Calculated properties

## LiAg3Hg2Si2Se8 (P1)
DFT-r2SCAN results
remark: doubtful: it includes the strain energy of another functional's geometry
mixing energy relative to Li2HgSiSe4 and Ag2HgSiSe4 in the Pmn21 structure: -0.060 meV atom⁻¹